Simulation summary

We ran r2SCAN+rVV10 on CuGaGeP3 (P21/c) and found that its calculated VBM–CBM gap is 0.1 eV. We ran r2SCAN on monoclinic Ge<sub>3</sub>Ta<sub>2</sub>Zr (P2<sub>1</sub>/c) and found that its average volume per atom is 18 Å³/atom. We ran r2SCAN+rVV10 on monoclinic GaN<sub>4</sub>SbZn<sub>2</sub> (Pc) and found that its E<sub>form</sub> is -0.2 eV/atom. When orthorhombic Cr<sub>2</sub>S<sub>5</sub>Sn<sub>2</sub> (Pnma) is calculated with HSE06+D3, the E<sub>form</sub> is -0.8 eV/atom. We ran r2SCAN, by a search for non-collinear orders on rhombohedral MgO<sub>2</sub>V (R-3m) and found that its net magnetisation with non-collinear spins allowed is 0.00 μB per formula unit. We ran r2SCAN on monoclinic In<sub>2</sub>MoO<sub>6</sub> (P2/c) and found that its ρ is 6.33 g/cm³, its E<sub>compound</sub> − E<sub>competing</sub> phases is 28 meV/atom and its cohesive energy per atom is 5.00 eV/atom. We ran diffusion Monte Carlo on cohesion (with LDA's fixed nodes, against r2SCAN) on tetragonal BaBe<sub>2</sub>N<sub>2</sub> (I4/mcm) and found that its cohesive energy correction ΔE<sub>coh</sub> from diffusion quantum Monte Carlo is -0.23 eV/atom. When triclinic O<sub>5</sub>PmScSi (P-1) is calculated with r2SCAN, the E<sub>form</sub> is -3.5 eV/atom. We ran r2SCAN+rVV10 on orthorhombic GeS<sub>6</sub>SiSn (Fdd2) and found that its average volume per atom is 24 Å³/atom. We ran r2SCAN on monoclinic As<sub>3</sub>Sr<sub>5</sub> (C2/m) (remark: the magnetic order is undecided) and found that its largest local moment is 0.05 μ_B, its magnetisation μ<sub>0M</sub> is 0.04 T and its spin polarization ratio at the Fermi energy (absolute value) is 40 %. When trigonal B<sub>3</sub>N<sub>3</sub>Sb<sub>2</sub>Te<sub>3</sub> (P321) is calculated with r2SCAN+rVV10, the bulk modulus B is 56 GPa. When calcite-type SrCO3 (R-3c) is calculated with r2SCAN, the E<sub>form</sub> is -2.4 eV/atom. As measured, SrCO3 (Pnma) has a formation enthalpy of -1218.4 kJ/mol, or -2.5255 eV/atom (298 K). When monoclinic NbO<sub>8</sub>Ta<sub>2</sub> (C2/m) is calculated with r2SCAN, the shear modulus μ is 67 GPa and the elastic modulus is 180 GPa. When the (114) surface of Mg3Sb2 (I41/acd) is calculated with r2SCAN, the surface energy is 0.5 J m-2. When tetragonal Be<sub>2</sub>Cu<sub>3</sub>O<sub>5</sub> (P4<sub>2</sub>/mmc) is calculated with r2SCAN+U, by a search for non-collinear orders, the net magnetisation with non-collinear spins allowed is 0.00 μB per formula unit. When monoclinic Cu<sub>4</sub>Fe<sub>2</sub>O<sub>5</sub> (C2) is calculated with HSE06, the magnetization M is 0.0 μB/atom.